| Crystal | Symmetry | Case | Method | Remark | Result |
|---|---|---|---|---|---|
| CuI | P-3m1, no. 164 | conduction electrons | r2SCAN+SOC | - | Seebeck coefficient at 900 K (doping 1e+18 per cm³) -475 μV/K; Seebeck coefficient at 900 K (doping 1e+19 per cm³) -282 μV/K; Seebeck coefficient at 900 K (doping 1e+20 per cm³) -134 μV/K |
| O6SnTa2 | C2/m, no. 12 | p-type transport | r2SCAN+SOC | - | Seebeck coefficient at 900 K (doping 1e+18 per cm³) 781 μV/K; Seebeck coefficient at 900 K (doping 1e+19 per cm³) 583 μV/K; Seebeck coefficient at 900 K (doping 1e+20 per cm³) 385 μV/K; Seebeck coefficient at 900 K (doping 1e+21 per cm³) 189 μV/K |
| Ga2MoO6 | P42/mnm, no. 136 | conduction electrons | HSE06+SOC | - | Seebeck coefficient at 900 K (doping 1e+18 per cm³) -619 μV/K; Seebeck coefficient at 900 K (doping 1e+19 per cm³) -421 μV/K; Seebeck coefficient at 900 K (doping 1e+20 per cm³) -231 μV/K; Seebeck coefficient at 900 K (doping 1e+21 per cm³) -87 μV/K |
| HfIn2S3 | P21/m, no. 11 | conduction electrons | HSE06+SOC | - | Seebeck coefficient at 900 K (doping 1e+18 per cm³) -35 μV/K; Seebeck coefficient at 900 K (doping 1e+19 per cm³) -59 μV/K; Seebeck coefficient at 900 K (doping 1e+20 per cm³) -160 μV/K; Seebeck coefficient at 900 K (doping 1e+21 per cm³) -72 μV/K |
| ordered Zr0.5Ti0.5O2 | I41/a, no. 88 | conduction electrons | HSE06+SOC | - | Seebeck coefficient at 900 K (doping 1e+18 per cm³) -836 μV/K; Seebeck coefficient at 900 K (doping 1e+19 per cm³) -637 μV/K; Seebeck coefficient at 900 K (doping 1e+20 per cm³) -439 μV/K; Seebeck coefficient at 900 K (doping 1e+21 per cm³) -242 μV/K |
| ordered CdTe0.75Se0.25 | R3m, no. 160 | conduction electrons | HSE06+SOC | - | Seebeck coefficient at 900 K (doping 1e+18 per cm³) -364 μV/K; Seebeck coefficient at 900 K (doping 1e+19 per cm³) -183 μV/K; Seebeck coefficient at 900 K (doping 1e+20 per cm³) -64 μV/K |
| As4Pd4TiZr2 | Pm, no. 6 | p-type transport | HSE06+SOC | - | Seebeck coefficient at 900 K (doping 1e+18 per cm³) -2 μV/K; Seebeck coefficient at 900 K (doping 1e+19 per cm³) -2 μV/K; Seebeck coefficient at 900 K (doping 1e+20 per cm³) 1 μV/K; Seebeck coefficient at 900 K (doping 1e+21 per cm³) 28 μV/K |
| Mg4ZrN4 | P-1 | holes | HSE06+SOC | - | Seebeck coefficient at 900 K (doping 1e+18 per cm³) 797 μV/K; Seebeck coefficient at 900 K (doping 1e+19 per cm³) 598 μV/K; Seebeck coefficient at 900 K (doping 1e+20 per cm³) 401 μV/K; Seebeck coefficient at 900 K (doping 1e+21 per cm³) 208 μV/K |
| CdHg2S4Zn | I-42m, no. 121 | conduction electrons | r2SCAN+SOC | The undoped crystal's own electrons and holes change the coefficient by 10 μV/K or more up to 10¹⁸ per cm³ at 900 K, and the second set's often at heavier doping and lower temperature too. Those values hang on the gap, and on giving electrons and holes the same relaxation time. r2SCAN usually makes a gap too narrow. HSE06 gives these bands a gap of 1.38 eV | Seebeck coefficient at 900 K (doping 1e+18 per cm³) -336 μV/K; Seebeck coefficient at 900 K (doping 1e+19 per cm³) -177 μV/K; Seebeck coefficient at 900 K (doping 1e+20 per cm³) -66 μV/K |
| Ba2Ca2P2O | I4/mmm | electrons | r2SCAN+SOC | The undoped crystal's own electrons and holes change the coefficient by 10 μV/K or more up to 10¹⁸ per cm³ at 900 K, and the second set's often at heavier doping and lower temperature too. Those values hang on the gap, and on giving electrons and holes the same relaxation time. r2SCAN usually makes a gap too narrow. HSE06 gives these bands a gap of 1.09 eV | Seebeck coefficient at 900 K (doping 1e+18 per cm³) -408 μV/K; Seebeck coefficient at 900 K (doping 1e+19 per cm³) -319 μV/K; Seebeck coefficient at 900 K (doping 1e+20 per cm³) -147 μV/K |
| fluorite CdF2 | Fm-3m, no. 225 | p-type transport | r2SCAN+SOC | - | Seebeck coefficient at 900 K (doping 1e+18 per cm³) 913 μV/K; Seebeck coefficient at 900 K (doping 1e+19 per cm³) 715 μV/K; Seebeck coefficient at 900 K (doping 1e+20 per cm³) 516 μV/K; Seebeck coefficient at 900 K (doping 1e+21 per cm³) 319 μV/K |
| Au2O7Se2 | Pba2, no. 32 | p-type transport | HSE06+SOC | The holes are so heavy that they may hop rather than move in bands, which the calculation assumes | Seebeck coefficient at 900 K (doping 1e+18 per cm³) 837 μV/K; Seebeck coefficient at 900 K (doping 1e+19 per cm³) 638 μV/K; Seebeck coefficient at 900 K (doping 1e+20 per cm³) 440 μV/K; Seebeck coefficient at 900 K (doping 1e+21 per cm³) 239 μV/K |
| Cu2S2Se2SiZn | C2, no. 5 | p-type transport | r2SCAN+SOC | - | Seebeck coefficient at 900 K (doping 1e+18 per cm³) 760 μV/K; Seebeck coefficient at 900 K (doping 1e+19 per cm³) 571 μV/K; Seebeck coefficient at 900 K (doping 1e+20 per cm³) 376 μV/K; Seebeck coefficient at 900 K (doping 1e+21 per cm³) 195 μV/K |
| Ca3Ta4O12F2 | R-3m | electrons | r2SCAN+SOC | - | Seebeck coefficient at 900 K (doping 1e+18 per cm³) -744 μV/K; Seebeck coefficient at 900 K (doping 1e+19 per cm³) -546 μV/K; Seebeck coefficient at 900 K (doping 1e+20 per cm³) -349 μV/K; Seebeck coefficient at 900 K (doping 1e+21 per cm³) -161 μV/K |
| Mg3TeSe2 | Cc | holes | r2SCAN+SOC | - | Seebeck coefficient at 900 K (doping 1e+18 per cm³) 738 μV/K; Seebeck coefficient at 900 K (doping 1e+19 per cm³) 539 μV/K; Seebeck coefficient at 900 K (doping 1e+20 per cm³) 342 μV/K; Seebeck coefficient at 900 K (doping 1e+21 per cm³) 150 μV/K |
| Ba2SiS4 | Pnma | electrons | HSE06+SOC | - | Seebeck coefficient at 900 K (doping 1e+18 per cm³) -680 μV/K; Seebeck coefficient at 900 K (doping 1e+19 per cm³) -482 μV/K; Seebeck coefficient at 900 K (doping 1e+20 per cm³) -287 μV/K; Seebeck coefficient at 900 K (doping 1e+21 per cm³) -120 μV/K |
| Ag2BaSSe3Sn | P1, no. 1 | p-type transport | HSE06+SOC | - | Seebeck coefficient at 900 K (doping 1e+18 per cm³) 517 μV/K; Seebeck coefficient at 900 K (doping 1e+19 per cm³) 326 μV/K; Seebeck coefficient at 900 K (doping 1e+20 per cm³) 148 μV/K |
| GeO5Y2 | Pnma, no. 62 | conduction electrons | HSE06+SOC | - | Seebeck coefficient at 900 K (doping 1e+18 per cm³) -540 μV/K; Seebeck coefficient at 900 K (doping 1e+19 per cm³) -343 μV/K; Seebeck coefficient at 900 K (doping 1e+20 per cm³) -161 μV/K |
| scheelite-type O4ScV | - | conduction electrons | HSE06+SOC | - | Seebeck coefficient at 900 K (doping 1e+18 per cm³) -870 μV/K; Seebeck coefficient at 900 K (doping 1e+19 per cm³) -672 μV/K; Seebeck coefficient at 900 K (doping 1e+20 per cm³) -474 μV/K; Seebeck coefficient at 900 K (doping 1e+21 per cm³) -275 μV/K |
| BaLaAuS3 | Cmcm | holes | HSE06+SOC | - | Seebeck coefficient at 900 K (doping 1e+18 per cm³) 720 μV/K; Seebeck coefficient at 900 K (doping 1e+19 per cm³) 522 μV/K; Seebeck coefficient at 900 K (doping 1e+20 per cm³) 330 μV/K; Seebeck coefficient at 900 K (doping 1e+21 per cm³) 165 μV/K |
| BaBi2Sr2 | P-3m1, no. 164 | p-type transport | HSE06+SOC | - | Seebeck coefficient at 900 K (doping 1e+18 per cm³) 592 μV/K; Seebeck coefficient at 900 K (doping 1e+19 per cm³) 458 μV/K; Seebeck coefficient at 900 K (doping 1e+20 per cm³) 270 μV/K; Seebeck coefficient at 900 K (doping 1e+21 per cm³) 120 μV/K |
| ordered ZnTe0.2Se0.8 | R3m, no. 160 | conduction electrons | HSE06+SOC | - | Seebeck coefficient at 900 K (doping 1e+18 per cm³) -384 μV/K; Seebeck coefficient at 900 K (doping 1e+19 per cm³) -197 μV/K; Seebeck coefficient at 900 K (doping 1e+20 per cm³) -66 μV/K |
| r-BS | R-3m | holes | HSE06+SOC | - | Seebeck coefficient at 900 K (doping 1e+18 per cm³) 615 μV/K; Seebeck coefficient at 900 K (doping 1e+19 per cm³) 418 μV/K; Seebeck coefficient at 900 K (doping 1e+20 per cm³) 225 μV/K; Seebeck coefficient at 900 K (doping 1e+21 per cm³) 72 μV/K |
| BaC2MgO6 | R-3m, no. 166 | conduction electrons | HSE06+SOC | - | Seebeck coefficient at 900 K (doping 1e+18 per cm³) -670 μV/K; Seebeck coefficient at 900 K (doping 1e+19 per cm³) -472 μV/K; Seebeck coefficient at 900 K (doping 1e+20 per cm³) -280 μV/K; Seebeck coefficient at 900 K (doping 1e+21 per cm³) -116 μV/K |
| BaIn | Cmcm | holes | r2SCAN+SOC | The undoped crystal's own electrons and holes change the coefficient by 10 μV/K or more up to 10²¹ per cm³ at 300 K, up to 10²¹ at 600 K and up to 10²¹ at 900 K, and the second set's often at heavier doping and lower temperature too. Those values, of which some even have their sign reversed, hang on the overlap, and on giving electrons and holes the same relaxation time. r2SCAN can close a real gap. HSE06 gives these bands no gap | Seebeck coefficient at 900 K (doping 1e+18 per cm³) -12 μV/K; Seebeck coefficient at 900 K (doping 1e+19 per cm³) -12 μV/K; Seebeck coefficient at 900 K (doping 1e+20 per cm³) -10 μV/K; Seebeck coefficient at 900 K (doping 1e+21 per cm³) -2 μV/K |
| Ca2ZnSi2O7 | P-421m | electrons | HSE06+SOC | - | Seebeck coefficient at 900 K (doping 1e+18 per cm³) -540 μV/K; Seebeck coefficient at 900 K (doping 1e+19 per cm³) -343 μV/K; Seebeck coefficient at 900 K (doping 1e+20 per cm³) -160 μV/K |
| Li6NaO8RbSi2 | C2/m, no. 12 | conduction electrons | r2SCAN+SOC | - | Seebeck coefficient at 900 K (doping 1e+18 per cm³) -557 μV/K; Seebeck coefficient at 900 K (doping 1e+19 per cm³) -360 μV/K; Seebeck coefficient at 900 K (doping 1e+20 per cm³) -175 μV/K |
| monoclinic Ba2BiO6Sb | - | conduction electrons | r2SCAN+SOC | - | Seebeck coefficient at 900 K (doping 1e+18 per cm³) -643 μV/K; Seebeck coefficient at 900 K (doping 1e+19 per cm³) -446 μV/K; Seebeck coefficient at 900 K (doping 1e+20 per cm³) -258 μV/K; Seebeck coefficient at 900 K (doping 1e+21 per cm³) -105 μV/K |
| AsLiO4Rb2 | Cmc21, no. 36 | p-type transport | HSE06+SOC | The holes are so heavy that they may hop rather than move in bands, which the calculation assumes | Seebeck coefficient at 900 K (doping 1e+18 per cm³) 834 μV/K; Seebeck coefficient at 900 K (doping 1e+19 per cm³) 636 μV/K; Seebeck coefficient at 900 K (doping 1e+20 per cm³) 437 μV/K; Seebeck coefficient at 900 K (doping 1e+21 per cm³) 239 μV/K |
| NZP-type BaO24P6Ti4 | - | p-type transport | r2SCAN+SOC | The holes are so heavy that they may hop rather than move in bands, which the calculation assumes | Seebeck coefficient at 900 K (doping 1e+18 per cm³) 861 μV/K; Seebeck coefficient at 900 K (doping 1e+19 per cm³) 663 μV/K; Seebeck coefficient at 900 K (doping 1e+20 per cm³) 465 μV/K; Seebeck coefficient at 900 K (doping 1e+21 per cm³) 266 μV/K |
| AgLaMo2O8 | I-4, no. 82 | p-type transport | r2SCAN+SOC | The holes are so heavy that they may hop rather than move in bands, which the calculation assumes | Seebeck coefficient at 900 K (doping 1e+18 per cm³) 859 μV/K; Seebeck coefficient at 900 K (doping 1e+19 per cm³) 661 μV/K; Seebeck coefficient at 900 K (doping 1e+20 per cm³) 463 μV/K; Seebeck coefficient at 900 K (doping 1e+21 per cm³) 265 μV/K |
| Ba2SiSe4 | P21/m | holes | r2SCAN+SOC | - | Seebeck coefficient at 900 K (doping 1e+18 per cm³) 695 μV/K; Seebeck coefficient at 900 K (doping 1e+19 per cm³) 496 μV/K; Seebeck coefficient at 900 K (doping 1e+20 per cm³) 301 μV/K; Seebeck coefficient at 900 K (doping 1e+21 per cm³) 122 μV/K |